Calculated properties

Calculations on a cubic-derived (Fm-3m) ZrO₂ (110) film with 7 layers of metal ions and vacuum on both sides (clean surface, symmetry-constrained) with PBEsol on r²SCAN+rVV10 geometries (remark: not checked against measurements) yield a bulk energy difference ΔE, parent phase minus monoclinic (P21/c) phase of 143.3 meV per cation. With LDA on r²SCAN+rVV10 geometries, we obtain for an unsupported (001) nanosheet comprising 6 cationic layers of orthorhombic Pca21-HfO₂ (polar axis ∥ c, bare, relaxed in-plane cell, as-cut areas, +/− faces defined by as-cut P) (remark: not checked against measurements) a bulk energy difference ΔE, parent phase minus monoclinic (P21/c) phase of 48.6 meV per cation. Calculations on a free-standing Hf₀.₅Zr₀.₅O₂ slab (parent phase: antipolar orthorhombic Pbca, orientation: (001), cation layers: 2) (10.0 x 5.2 x 5.1 Å reference cell for hkl, interleaved Hf and Zr planes, uncovered surfaces) with r²SCAN on r²SCAN+rVV10 geometries (remark: not checked against measurements) yield a bulk energy difference ΔE, parent phase minus monoclinic (P21/c) phase of 41.3 meV per cation.